Relaxed structures from a DFT study of Mn substituting for Al at the Σ9 (221)[1-10] symmetric tilt grain boundary in CsCl-type NiAl

They can include metastable forms and reference structures, such as a clean host or a free molecule. Learned potentials proposed many of the starting structures, and made any amorphous part.

A periodic cell (Al83MnNi84, net moment 4.3 μB), relaxed in r2SCAN with the first 21 atoms held:
168
Lattice="6.075 6.075 0 -6.075 6.075 0 0 0 27.7289" pbc="T T T"
Al -4.05 4.291 0.31
Al 0 4.291 0.31
Al 4.05 4.291 0.31
Ni 0 2.107 1.282
Ni -4.05 6.519 1.345
Ni 0 6.519 1.345
Ni 4.05 6.519 1.345
Ni -2.025 8.182 1.282
Ni 2.025 8.182 1.282
Ni -2.025 4.365 26.165
Ni 2.025 4.366 26.165
Ni 0 10.44 26.165
Ni -4.05 5.968 26.339
Ni 0 5.968 26.339
Ni 4.05 5.968 26.339
Al -2.025 2.268 27.45
Al 2.025 2.268 27.45
Al 0 8.343 27.45
Al 0 0.327 27.491
Al -2.025 6.402 27.491
Al 2.025 6.402 27.491
Al -2.025 5.593 2.288
Al 2.024 5.593 2.288
Al 0 11.67 2.289
Al -2.027 2.742 2.743
Al 2.024 2.743 2.743
Ni -4.053 4.209 2.742
Ni -0.003 4.209 2.744
Ni 4.048 4.209 2.742
Al -0.001 8.818 2.741
Ni -0.001 1.604 3.67
Ni -2.025 7.675 3.665
Ni 2.022 7.675 3.665
Al -4.052 6.272 4.011
Al -0.001 6.27 4.014
Al 4.05 6.272 4.01
Ni -2.028 4.825 4.54
Ni 2.024 4.825 4.54
Ni -0.002 10.898 4.54
Al -2.027 9.61 5.045
Al 2.023 9.609 5.045
Al -0.001 3.538 5.05
Ni -2.027 2.181 5.446
Ni 2.023 2.182 5.446
Ni -0.002 8.254 5.444
Al -0.001 0.821 5.966
Al -2.027 6.894 5.96
Al 2.024 6.894 5.96
Ni -4.052 5.557 6.414
Ni -0.002 5.562 6.426
Ni 4.05 5.557 6.413
Al -2.026 4.208 6.922
Al 2.021 4.208 6.922
Al -0.002 10.274 6.926
Ni -0.003 2.861 7.422
Ni -2.033 8.922 7.405
Ni 2.027 8.921 7.405
Al -4.054 7.587 7.848
Al 4.048 7.587 7.848
Al -0.003 7.595 7.851
Ni -0.003 0.149 8.373
Ni -2.025 6.247 8.373
Ni 2.019 6.247 8.373
Al -4.049 4.88 8.789
Al -0.003 4.908 8.816
Al 4.042 4.881 8.789
Ni -2.016 3.561 9.305
Ni 2.011 3.562 9.306
Ni -0.003 9.638 9.327
Al -0.003 2.137 9.786
Al -2.015 8.242 9.804
Al 2.007 8.242 9.805
Ni -4.042 6.867 10.166
Ni -0.004 6.929 10.195
Ni 4.035 6.867 10.167
Al -2.004 5.61 10.875
Al 1.997 5.61 10.875
Al -0.003 11.667 10.869
Ni -0.002 4.118 11.105
Ni -3.992 4.161 11.088
Ni 3.987 4.161 11.088
Al -2.016 2.821 11.651
Al 2.01 2.821 11.651
Mn -0.002 9.044 11.819
Ni -0.003 1.707 12.304
Ni -2.053 7.772 12.291
Ni 2.048 7.772 12.292
Ni -4.061 6.181 12.476
Ni -0.002 6.184 12.476
Ni 4.057 6.18 12.476
Al -0.002 3.805 13.588
Al -2.029 5.741 13.621
Al 2.025 5.741 13.622
Al -2.049 9.874 13.585
Al 2.045 9.874 13.585
Al -0.002 11.806 13.615
Al -0.003 7.839 14.169
Al -4.061 7.857 14.172
Al 4.054 7.856 14.173
Ni -2.026 3.966 15.145
Ni 2.021 3.966 15.145
Ni -0.002 10.023 15.114
Ni -4.056 5.628 15.206
Ni -0.002 5.625 15.211
Ni 4.051 5.628 15.206
Al -0.002 0.496 16.139
Al -2.029 6.565 16.143
Al 2.024 6.565 16.143
Al -0.002 3.339 16.61
Ni -4.052 7.945 16.601
Ni -0.001 7.942 16.596
Ni 4.05 7.945 16.601
Al -2.028 9.412 16.601
Al 2.025 9.412 16.601
Ni -2.026 4.486 17.522
Ni 2.024 4.486 17.522
Ni -0.001 10.559 17.496
Al -4.053 5.89 17.868
Al -0.002 5.891 17.871
Al 4.049 5.89 17.868
Ni -0.002 1.267 18.395
Ni -2.027 7.342 18.395
Ni 2.023 7.343 18.395
Al -2.026 2.557 18.902
Al 2.023 2.556 18.901
Al -0.002 8.634 18.895
Ni -0.001 3.913 19.306
Ni -2.025 9.987 19.296
Ni 2.024 9.988 19.297
Al -2.027 5.274 19.817
Al 2.024 5.274 19.816
Al -0.002 11.346 19.807
Ni -4.053 6.611 20.273
Ni -0.001 6.614 20.274
Ni 4.05 6.611 20.273
Al -0.002 1.892 20.777
Al -2.027 7.968 20.775
Al 2.024 7.968 20.775
Ni -2.025 3.247 21.264
Ni 2.022 3.247 21.263
Ni -0.002 9.322 21.258
Al -4.052 4.582 21.702
Al -0.002 4.584 21.705
Al 4.048 4.582 21.702
Ni -2.028 5.941 22.225
Ni 2.023 5.941 22.224
Ni -0.003 12.013 22.222
Al -4.053 7.291 22.653
Al -0.002 7.293 22.653
Al 4.049 7.291 22.653
Ni -0.002 2.533 23.168
Ni -2.028 8.608 23.167
Ni 2.024 8.608 23.167
Al -2.026 3.95 23.642
Al 2.023 3.95 23.642
Al -0.001 10.024 23.64
Ni -4.052 5.305 24.022
Ni -0.002 5.307 24.023
Ni 4.049 5.305 24.022
Al -0.001 0.492 24.744
Al -2.027 6.568 24.744
Al 2.024 6.568 24.744
Ni -4.053 8.036 24.96
Ni -0.002 8.036 24.96
Ni 4.048 8.036 24.96
Al 0 3.272 25.509
Al -2.026 9.346 25.508
Al 2.024 9.346 25.508

A periodic cell (Al83MnNi84, net moment 4.1 μB), relaxed in r2SCAN with the first 21 atoms held:
168
Lattice="6.075 6.075 0 -6.075 6.075 0 0 0 27.7289" pbc="T T T"
Al -4.05 4.291 0.31
Al 0 4.291 0.31
Al 4.05 4.291 0.31
Ni 0 2.107 1.282
Ni -4.05 6.519 1.345
Ni 0 6.519 1.345
Ni 4.05 6.519 1.345
Ni -2.025 8.182 1.282
Ni 2.025 8.182 1.282
Ni -2.025 4.365 26.165
Ni 2.025 4.366 26.165
Ni 0 10.44 26.165
Ni -4.05 5.968 26.339
Ni 0 5.968 26.339
Ni 4.05 5.968 26.339
Al -2.025 2.268 27.45
Al 2.025 2.268 27.45
Al 0 8.343 27.45
Al 0 0.327 27.491
Al -2.025 6.402 27.491
Al 2.025 6.402 27.491
Al -2.026 5.591 2.286
Al 2.025 5.59 2.286
Al -0.001 11.664 2.287
Al -2.026 2.74 2.743
Al 2.023 2.74 2.743
Ni -4.052 4.206 2.741
Ni -0.002 4.208 2.739
Ni 4.047 4.206 2.741
Al -0.001 8.815 2.743
Ni -0.002 1.596 3.664
Ni -2.028 7.673 3.665
Ni 2.025 7.673 3.665
Al -4.051 6.266 4.011
Al -0.001 6.269 4.008
Al 4.049 6.266 4.011
Ni -2.026 4.82 4.538
Ni 2.023 4.821 4.538
Ni -0.002 10.89 4.538
Al -0.001 3.53 5.039
Al -2.027 9.605 5.045
Al 2.025 9.605 5.045
Ni -2.025 2.173 5.442
Ni 2.021 2.173 5.443
Ni -0.002 8.249 5.443
Al -0.001 0.809 5.958
Al -2.027 6.889 5.959
Al 2.024 6.889 5.959
Ni -4.05 5.55 6.42
Ni 4.048 5.55 6.42
Ni -0.001 5.551 6.412
Al -2.027 4.197 6.919
Al 2.023 4.197 6.92
Al -0.002 10.271 6.922
Ni -0.003 2.841 7.393
Ni -2.029 8.92 7.408
Ni 2.024 8.921 7.408
Al -4.052 7.582 7.844
Al -0.002 7.583 7.844
Al 4.047 7.582 7.844
Ni -0.002 0.153 8.368
Ni -2.026 6.227 8.367
Ni 2.022 6.227 8.367
Al -4.054 4.877 8.801
Al -0.003 4.873 8.789
Al 4.048 4.878 8.802
Ni -2.03 3.557 9.311
Ni 2.026 3.557 9.311
Ni -0.003 9.634 9.315
Al -0.003 2.152 9.775
Al -2.026 8.219 9.787
Al 2.02 8.22 9.787
Ni -4.06 6.873 10.166
Ni -0.003 6.859 10.159
Ni 4.052 6.874 10.166
Al -2.026 5.6 10.879
Al 2.02 5.6 10.879
Al -0.003 11.678 10.891
Ni -4.061 4.132 11.112
Ni -0.002 4.135 11.095
Ni 4.057 4.132 11.112
Al -2.032 2.833 11.66
Al 2.027 2.833 11.66
Al -0.003 8.9 11.662
Ni -0.003 1.731 12.277
Ni -2.024 7.802 12.309
Ni 2.018 7.802 12.309
Ni -4.027 6.2 12.462
Ni -0.003 6.202 12.474
Ni 4.022 6.2 12.462
Al -0.003 3.817 13.576
Al -2.023 5.756 13.634
Al 2.018 5.756 13.633
Al -2.027 9.895 13.597
Al 2.021 9.895 13.598
Mn -0.003 11.811 13.61
Al -4.094 7.841 14.178
Al 4.087 7.841 14.178
Al -0.004 7.858 14.184
Ni -2.012 3.958 15.14
Ni 2.007 3.958 15.14
Ni -4.019 5.613 15.245
Ni -0.003 5.63 15.214
Ni 4.014 5.613 15.246
Ni -0.003 10.027 15.159
Al -0.002 0.487 16.095
Al -2.018 6.583 16.155
Al 2.013 6.583 16.154
Al -0.002 3.337 16.616
Ni -4.05 7.949 16.603
Ni -0.001 7.948 16.615
Ni 4.048 7.949 16.602
Al -2.028 9.412 16.618
Al 2.023 9.412 16.618
Ni -2.034 4.493 17.513
Ni 2.03 4.493 17.512
Ni -0.002 10.577 17.521
Al -4.054 5.898 17.871
Al -0.003 5.893 17.877
Al 4.048 5.898 17.871
Ni -0.003 1.265 18.375
Ni -2.027 7.35 18.406
Ni 2.022 7.35 18.406
Al -2.025 2.562 18.901
Al 2.02 2.562 18.901
Al -0.002 8.642 18.906
Ni -0.001 3.916 19.299
Ni -2.028 9.994 19.305
Ni 2.025 9.993 19.305
Al -2.026 5.277 19.816
Al 2.021 5.277 19.816
Al -0.002 11.355 19.818
Ni -4.049 6.615 20.273
Ni -0.002 6.617 20.28
Ni 4.046 6.615 20.272
Al -0.002 1.894 20.77
Al -2.028 7.972 20.781
Al 2.023 7.972 20.781
Ni -2.026 3.249 21.265
Ni 2.022 3.249 21.264
Ni -0.002 9.327 21.266
Al -4.052 4.587 21.705
Al -0.002 4.585 21.704
Al 4.047 4.587 21.705
Ni -2.027 5.942 22.227
Ni 2.02 5.943 22.227
Ni -0.003 12.019 22.224
Al -4.052 7.294 22.654
Al -0.002 7.295 22.657
Al 4.048 7.294 22.653
Ni -0.002 2.534 23.166
Ni -2.027 8.611 23.169
Ni 2.023 8.611 23.169
Al -2.026 3.951 23.643
Al 2.023 3.951 23.643
Al -0.002 10.028 23.643
Ni -4.051 5.309 24.024
Ni -0.002 5.307 24.024
Ni 4.047 5.309 24.024
Al -0.001 0.495 24.744
Al -2.026 6.57 24.745
Al 2.023 6.57 24.745
Ni -4.053 8.037 24.96
Ni -0.003 8.039 24.961
Ni 4.048 8.037 24.96
Al -0.001 3.272 25.508
Al -2.026 9.348 25.509
Al 2.024 9.348 25.509

A periodic cell (Al83MnNi84, net moment 4.6 μB), relaxed in r2SCAN with the first 21 atoms held:
168
Lattice="6.075 6.075 0 -6.075 6.075 0 0 0 27.7289" pbc="T T T"
Al -4.05 4.291 0.31
Al 0 4.291 0.31
Al 4.05 4.291 0.31
Ni 0 2.107 1.282
Ni -4.05 6.519 1.345
Ni 0 6.519 1.345
Ni 4.05 6.519 1.345
Ni -2.025 8.182 1.282
Ni 2.025 8.182 1.282
Ni -2.025 4.365 26.165
Ni 2.025 4.366 26.165
Ni 0 10.44 26.165
Ni -4.05 5.968 26.339
Ni 0 5.968 26.339
Ni 4.05 5.968 26.339
Al -2.025 2.268 27.45
Al 2.025 2.268 27.45
Al 0 8.343 27.45
Al 0 0.327 27.491
Al -2.025 6.402 27.491
Al 2.025 6.402 27.491
Al -2.025 5.584 2.284
Al 2.024 5.584 2.284
Al 0 11.664 2.284
Al -2.026 2.736 2.743
Al 2.024 2.736 2.743
Ni -4.052 4.205 2.738
Ni -0.002 4.202 2.742
Ni 4.047 4.205 2.738
Al -0.001 8.813 2.742
Ni -0.002 1.594 3.664
Ni -2.025 7.665 3.66
Ni 2.022 7.665 3.66
Al -4.051 6.263 4.009
Al -0.001 6.26 4.008
Al 4.049 6.263 4.009
Ni -2.026 4.814 4.538
Ni 2.022 4.815 4.538
Ni -0.002 10.887 4.531
Al -0.001 3.523 5.048
Al -2.027 9.6 5.037
Al 2.025 9.6 5.037
Ni -2.03 2.17 5.44
Ni 2.026 2.17 5.44
Ni -0.002 8.244 5.433
Al -0.001 0.808 5.952
Al -2.026 6.881 5.955
Al 2.023 6.881 5.955
Ni -4.049 5.541 6.415
Ni -0.001 5.546 6.419
Ni 4.047 5.542 6.415
Al -2.026 4.189 6.919
Al 2.022 4.189 6.919
Al -0.002 10.266 6.909
Ni -0.003 2.831 7.42
Ni -2.027 8.916 7.395
Ni 2.023 8.916 7.395
Al -4.048 7.574 7.837
Al -0.002 7.572 7.836
Al 4.044 7.574 7.837
Ni -0.002 0.148 8.342
Ni -2.024 6.216 8.361
Ni 2.019 6.216 8.362
Al -4.06 4.87 8.806
Al -0.002 4.87 8.8
Al 4.055 4.87 8.806
Ni -2.019 3.542 9.306
Ni 2.015 3.542 9.306
Ni -0.002 9.603 9.282
Al -0.003 2.109 9.806
Al -2.022 8.218 9.776
Al 2.017 8.218 9.775
Ni -4.019 6.87 10.153
Ni -0.003 6.875 10.168
Ni 4.014 6.871 10.154
Al -2.015 5.592 10.882
Al 2.01 5.592 10.882
Mn -0.002 11.657 10.872
Ni -4.013 4.121 11.109
Ni -0.001 4.12 11.097
Ni 4.01 4.121 11.108
Al -0.002 8.943 11.649
Al -2.023 2.806 11.652
Al 2.019 2.805 11.652
Ni -0.002 1.731 12.34
Ni -2.011 7.8 12.297
Ni 2.006 7.8 12.297
Ni -4.035 6.213 12.468
Ni -0.002 6.19 12.475
Ni 4.032 6.213 12.469
Al -0.002 3.829 13.588
Al -2.026 5.768 13.632
Al 2.022 5.768 13.632
Al -2.033 9.896 13.585
Al 2.029 9.896 13.586
Al -0.001 11.811 13.589
Al -4.068 7.875 14.181
Al -0.003 7.88 14.167
Al 4.064 7.876 14.181
Ni -0.002 10.062 15.148
Ni -2.028 3.987 15.151
Ni 2.025 3.987 15.151
Ni -4.048 5.645 15.21
Ni -0.002 5.65 15.209
Ni 4.045 5.645 15.209
Al -0.002 0.5 16.133
Al -2.027 6.582 16.151
Al 2.023 6.582 16.151
Al -0.001 3.354 16.609
Ni -4.052 7.96 16.605
Ni 0 7.962 16.601
Ni 4.051 7.96 16.605
Al -2.026 9.428 16.611
Al 2.024 9.428 16.611
Ni -2.026 4.5 17.527
Ni 2.024 4.499 17.527
Ni -0.001 10.576 17.526
Al -4.052 5.903 17.871
Al -0.001 5.905 17.873
Al 4.049 5.902 17.872
Ni -0.002 1.276 18.393
Ni -2.027 7.355 18.401
Ni 2.024 7.355 18.401
Al -2.026 2.567 18.905
Al 2.023 2.567 18.905
Al -0.001 8.643 18.904
Ni 0 3.923 19.303
Ni -2.026 9.999 19.306
Ni 2.025 9.999 19.305
Al -2.026 5.284 19.821
Al 2.023 5.284 19.821
Al -0.001 11.359 19.82
Ni -4.051 6.62 20.277
Ni -0.001 6.622 20.278
Ni 4.049 6.62 20.277
Al -0.002 1.901 20.777
Al -2.027 7.976 20.78
Al 2.024 7.977 20.78
Ni -2.026 3.255 21.266
Ni 2.023 3.255 21.266
Ni -0.002 9.33 21.265
Al -4.052 4.59 21.706
Al -0.002 4.591 21.706
Al 4.048 4.59 21.707
Ni -2.028 5.947 22.229
Ni 2.022 5.947 22.229
Ni -0.003 12.022 22.227
Al -4.052 7.298 22.655
Al -0.002 7.298 22.656
Al 4.048 7.298 22.655
Ni -0.002 2.538 23.169
Ni -2.027 8.613 23.17
Ni 2.023 8.613 23.17
Al -2.026 3.954 23.644
Al 2.024 3.954 23.644
Al -0.001 10.029 23.644
Ni -4.052 5.31 24.024
Ni -0.002 5.311 24.024
Ni 4.048 5.311 24.024
Al -0.001 0.497 24.746
Al -2.026 6.572 24.747
Al 2.024 6.572 24.746
Ni -4.053 8.039 24.962
Ni -0.003 8.039 24.962
Ni 4.048 8.039 24.962
Al -0.001 3.274 25.509
Al -2.026 9.349 25.51
Al 2.024 9.349 25.51

A periodic cell (Al83MnNi84, net moment 4.4 μB), relaxed in r2SCAN with the first 21 atoms held:
168
Lattice="6.075 6.075 0 -6.075 6.075 0 0 0 27.7289" pbc="T T T"
Al -4.05 4.291 0.31
Al 0 4.291 0.31
Al 4.05 4.291 0.31
Ni 0 2.107 1.282
Ni -4.05 6.519 1.345
Ni 0 6.519 1.345
Ni 4.05 6.519 1.345
Ni -2.025 8.182 1.282
Ni 2.025 8.182 1.282
Ni -2.025 4.365 26.165
Ni 2.025 4.366 26.165
Ni 0 10.44 26.165
Ni -4.05 5.968 26.339
Ni 0 5.968 26.339
Ni 4.05 5.968 26.339
Al -2.025 2.268 27.45
Al 2.025 2.268 27.45
Al 0 8.343 27.45
Al 0 0.327 27.491
Al -2.025 6.402 27.491
Al 2.025 6.402 27.491
Al -2.025 5.586 2.284
Al 2.025 5.583 2.284
Al -0.001 11.661 2.284
Al -2.027 2.736 2.743
Al 2.024 2.736 2.744
Ni -4.052 4.204 2.737
Ni -0.003 4.203 2.74
Ni 4.048 4.204 2.74
Al -0.001 8.811 2.743
Ni -0.003 1.591 3.662
Ni -2.024 7.666 3.662
Ni 2.023 7.662 3.659
Al -4.051 6.263 4.005
Al -0.001 6.261 4.009
Al 4.049 6.261 4.009
Ni -2.027 4.811 4.533
Ni 2.023 4.811 4.535
Ni -0.002 10.886 4.533
Al -0.001 3.523 5.043
Al -2.026 9.598 5.042
Al 2.023 9.596 5.035
Ni -2.027 2.167 5.441
Ni 2.023 2.167 5.441
Ni -0.001 8.241 5.441
Al -0.002 0.806 5.957
Al -2.026 6.881 5.957
Al 2.024 6.878 5.954
Ni -4.051 5.541 6.401
Ni -0.002 5.544 6.416
Ni 4.049 5.543 6.416
Al -2.025 4.188 6.914
Al 2.023 4.188 6.917
Al -0.004 10.263 6.914
Ni -0.002 2.835 7.407
Ni -2.029 8.91 7.407
Ni 2.022 8.907 7.389
Al -4.053 7.569 7.837
Al -0.003 7.573 7.845
Al 4.047 7.573 7.845
Ni -0.007 0.141 8.366
Ni -2.023 6.216 8.366
Ni 2.022 6.218 8.36
Al -4.053 4.861 8.773
Al 0.001 4.872 8.798
Al 4.043 4.872 8.798
Ni -2.02 3.549 9.304
Ni 2.022 3.54 9.307
Ni -0.01 9.624 9.304
Al -0.007 2.129 9.784
Al -2.025 8.204 9.784
Al 2.022 8.22 9.765
Ni -4.054 6.837 10.145
Ni 0.006 6.87 10.178
Ni 4.037 6.87 10.178
Al -2.018 5.592 10.878
Al 2.022 5.572 10.872
Al -0.013 11.668 10.878
Ni -4.052 4.148 11.071
Ni 0.007 4.112 11.095
Ni 4.039 4.112 11.095
Al 2.022 2.786 11.643
Al -2.041 2.845 11.672
Al 0.011 8.921 11.671
Ni 2.022 7.738 12.222
Ni -0.016 1.713 12.307
Ni -2.014 7.788 12.307
Ni -4.052 6.212 12.462
Ni -0.013 6.171 12.482
Ni 4.058 6.171 12.482
Al 0.007 3.814 13.583
Al -2.054 5.726 13.62
Al 2.023 5.759 13.625
Mn 2.023 9.828 13.612
Al -2.037 9.889 13.583
Al 0.024 11.8 13.62
Al -4.054 7.869 14.181
Al -0.019 7.868 14.166
Al 4.062 7.868 14.166
Ni -1.994 3.979 15.168
Ni 2.022 3.982 15.151
Ni 0.001 5.647 15.198
Ni 4.044 5.646 15.199
Ni -4.053 5.657 15.235
Ni -0.035 10.053 15.168
Al -0.009 0.51 16.143
Al -2.021 6.584 16.143
Al 2.023 6.574 16.146
Al 0.003 3.351 16.624
Ni -4.051 7.96 16.609
Ni 0.004 7.959 16.598
Ni 4.043 7.96 16.598
Al -2.032 9.426 16.624
Al 2.023 9.434 16.584
Ni -2.031 4.505 17.53
Ni 2.024 4.493 17.531
Ni 0.003 10.58 17.529
Al -4.052 5.906 17.874
Al -0.001 5.903 17.871
Al 4.046 5.903 17.871
Ni -0.003 1.274 18.401
Ni -2.026 7.349 18.401
Ni 2.023 7.358 18.394
Al -2.026 2.568 18.901
Al 2.023 2.564 18.909
Al -0.003 8.643 18.901
Ni 0 3.923 19.308
Ni -2.027 9.998 19.308
Ni 2.024 9.998 19.303
Al -2.026 5.283 19.823
Al 2.023 5.286 19.82
Al -0.002 11.358 19.823
Ni -4.051 6.618 20.283
Ni -0.002 6.623 20.275
Ni 4.049 6.623 20.275
Al -0.001 1.901 20.78
Al -2.027 7.976 20.78
Al 2.023 7.977 20.777
Ni -2.026 3.254 21.263
Ni 2.023 3.255 21.268
Ni -0.003 9.329 21.263
Al -4.052 4.588 21.707
Al -0.002 4.592 21.707
Al 4.048 4.592 21.707
Ni -2.029 5.947 22.228
Ni 2.022 5.948 22.228
Ni -0.001 12.022 22.228
Al -4.052 7.298 22.658
Al -0.003 7.298 22.655
Al 4.049 7.298 22.655
Ni -0.001 2.539 23.17
Ni -2.028 8.614 23.17
Ni 2.023 8.612 23.169
Al -2.026 3.953 23.643
Al 2.024 3.956 23.645
Al -0.002 10.029 23.643
Ni -4.052 5.308 24.025
Ni -0.003 5.311 24.024
Ni 4.049 5.312 24.024
Al -0.001 0.497 24.746
Al -2.027 6.572 24.746
Al 2.023 6.572 24.746
Ni -4.052 8.04 24.963
Ni -0.003 8.039 24.962
Ni 4.048 8.038 24.961
Al -0.001 3.274 25.51
Al -2.026 9.35 25.509
Al 2.024 9.348 25.509

A periodic cell (Al83MnNi84, net moment 4.7 μB), relaxed in r2SCAN with the first 21 atoms held:
168
Lattice="6.075 6.075 0 -6.075 6.075 0 0 0 27.7289" pbc="T T T"
Al -4.05 4.291 0.31
Al 0 4.291 0.31
Al 4.05 4.291 0.31
Ni 0 2.107 1.282
Ni -4.05 6.519 1.345
Ni 0 6.519 1.345
Ni 4.05 6.519 1.345
Ni -2.025 8.182 1.282
Ni 2.025 8.182 1.282
Ni -2.025 4.365 26.165
Ni 2.025 4.366 26.165
Ni 0 10.44 26.165
Ni -4.05 5.968 26.339
Ni 0 5.968 26.339
Ni 4.05 5.968 26.339
Al -2.025 2.268 27.45
Al 2.025 2.268 27.45
Al 0 8.343 27.45
Al 0 0.327 27.491
Al -2.025 6.402 27.491
Al 2.025 6.402 27.491
Al -2.025 5.579 2.284
Al 2.025 5.58 2.284
Al 0 11.655 2.284
Al -2.026 2.731 2.746
Al 2.024 2.731 2.746
Ni -4.052 4.199 2.74
Ni -0.002 4.199 2.74
Ni 4.048 4.199 2.74
Al -0.001 8.806 2.746
Ni -0.001 1.583 3.661
Ni -2.026 7.657 3.661
Ni 2.024 7.657 3.662
Al -4.051 6.254 4.009
Al -0.001 6.254 4.01
Al 4.049 6.254 4.01
Ni -2.027 4.803 4.535
Ni 2.023 4.803 4.535
Ni -0.001 10.877 4.535
Al -0.001 3.513 5.041
Al -2.026 9.588 5.041
Al 2.024 9.588 5.042
Ni -2.026 2.156 5.443
Ni 2.024 2.157 5.442
Ni -0.001 8.231 5.443
Al -0.001 0.794 5.957
Al -2.026 6.869 5.957
Al 2.024 6.868 5.958
Ni -4.05 5.532 6.415
Ni -0.001 5.532 6.415
Ni 4.05 5.531 6.415
Al -2.027 4.175 6.917
Al 2.024 4.176 6.917
Al 0 10.25 6.917
Ni -0.003 2.821 7.402
Ni -2.026 8.896 7.402
Ni 2.023 8.895 7.404
Al -4.052 7.561 7.843
Al -0.001 7.559 7.845
Al 4.048 7.559 7.845
Ni -0.001 0.127 8.365
Ni -2.027 6.202 8.365
Ni 2.024 6.201 8.368
Al -4.052 4.85 8.794
Al -0.003 4.85 8.792
Al 4.049 4.85 8.792
Ni -2.027 3.533 9.31
Ni 2.023 3.537 9.308
Ni -0.001 9.608 9.309
Al -0.003 2.118 9.782
Al -2.027 8.193 9.782
Al 2.023 8.189 9.786
Ni -4.052 6.839 10.158
Ni -0.005 6.834 10.164
Ni 4.05 6.834 10.164
Al -2.031 5.574 10.884
Al 2.023 5.575 10.886
Al 0.001 11.649 10.884
Ni -4.051 4.101 11.101
Ni -0.003 4.107 11.098
Ni 4.05 4.107 11.098
Al 2.023 2.796 11.645
Al -2.029 2.793 11.65
Al 0 8.868 11.65
Ni -0.003 1.704 12.307
Ni -2.026 7.779 12.307
Ni 2.023 7.775 12.322
Ni -4.052 6.179 12.469
Ni -0.005 6.172 12.478
Ni 4.051 6.172 12.478
Al -0.009 3.798 13.583
Al -2.033 5.744 13.63
Al 2.023 5.732 13.632
Al -2.02 9.873 13.583
Al 2.023 9.88 13.585
Al 0.004 11.819 13.63
Al -0.003 7.847 14.182
Al 4.048 7.847 14.182
Al -4.053 7.857 14.169
Ni -2.046 3.96 15.144
Ni 2.023 3.967 15.139
Ni 0.016 10.035 15.144
Ni -4.052 5.629 15.216
Ni -0.04 5.609 15.215
Ni 4.085 5.609 15.215
Mn 2.023 6.686 16.047
Al 0.009 0.522 16.142
Al -2.038 6.598 16.142
Al 0.014 3.37 16.61
Ni -4.051 7.964 16.599
Ni -0.052 7.993 16.618
Ni 4.099 7.993 16.618
Al -2.042 9.445 16.61
Al 2.023 9.421 16.641
Ni -2.015 4.523 17.515
Ni 2.023 4.541 17.503
Ni -0.013 10.597 17.515
Al 0.016 5.93 17.847
Al 4.029 5.93 17.847
Al -4.052 5.911 17.871
Ni 0.003 1.289 18.399
Ni -2.032 7.364 18.399
Ni 2.022 7.372 18.403
Al -2.024 2.588 18.909
Al 2.023 2.596 18.888
Al -0.006 8.663 18.909
Ni 0.002 3.947 19.292
Ni -2.03 10.022 19.292
Ni 2.023 10.01 19.298
Al -2.026 5.297 19.815
Al 2.023 5.299 19.815
Al -0.004 11.372 19.815
Ni -4.052 6.64 20.263
Ni -0.003 6.633 20.271
Ni 4.049 6.634 20.271
Al -0.002 1.917 20.774
Al -2.028 7.992 20.774
Al 2.022 7.99 20.779
Ni -2.028 3.267 21.268
Ni 2.022 3.269 21.259
Ni -0.003 9.342 21.269
Al -4.053 4.605 21.701
Al -0.003 4.603 21.701
Al 4.047 4.603 21.701
Ni -2.028 5.959 22.223
Ni 2.021 5.956 22.225
Ni -0.004 12.033 22.223
Al -4.053 7.309 22.648
Al -0.002 7.307 22.652
Al 4.047 7.308 22.652
Ni -0.004 2.548 23.165
Ni -2.026 8.623 23.165
Ni 2.022 8.622 23.168
Al -2.027 3.964 23.643
Al 2.023 3.961 23.641
Al -0.002 10.039 23.643
Ni -4.052 5.323 24.019
Ni -0.001 5.319 24.021
Ni 4.046 5.319 24.021
Al -0.002 0.503 24.745
Al -2.026 6.578 24.745
Al 2.023 6.577 24.746
Ni -4.053 8.042 24.957
Ni -0.002 8.043 24.96
Ni 4.047 8.043 24.96
Al -0.001 3.28 25.506
Al -2.026 9.355 25.506
Al 2.024 9.357 25.506
